Computed values

HSE06 predicts that Sn3Pb2S2Se3 in Imm2 (remark: doubtful: the cell and its end members may not have kept one structure) has a mixing enthalpy with respect to Immm Pb₅S₂Se₃ and Immm Sn₅S₂Se₃ of 0.411 meV atom⁻¹.